First-principles data

We ran r2SCAN+rVV10 on the reaction BCl* → B* + Cl* (decomposition of an adsorbed fragment; the group's Cl moves to a surface Si atom that is bonded to its site) bridging neighbouring atoms of two dimers in one row (Si and Si) on otherwise uncovered silicon (001) surface with 2×1 periodicity (2.36 nm² cell) (remark: the surface rearranged as it relaxed) and found that its R(Cl-Si) in the transition-state geometry, new bond is 2.30 Å, its TS bond length of the B–Cl bond that is cleaved is 2.14 Å and its lower bound on the TS imaginary frequency is 184 1/cm.

We ran r2SCAN+rVV10 on the ligand transfer F* + HCl → Cl* + HF, which hands Cl to a top Si atom (originally bonded to 3 O and 1 F) on SiO2(101) (α-cristobalite) with 4.9 F nm⁻² (1.63 nm² cell) and found that its interatomic Cl-Si distance in the activated complex (bond made by the reaction) is 2.34 Å, its interatomic H-F distance in the activated complex (bond made by the reaction) is 1.14 Å, its H-Cl separation at the saddle point (bond broken in the reaction) is 1.55 Å, its F-Si separation at the saddle point (bond broken in the reaction) is 1.86 Å and its lower bound on the magnitude of the transition-state imaginary frequency is 468 1/cm.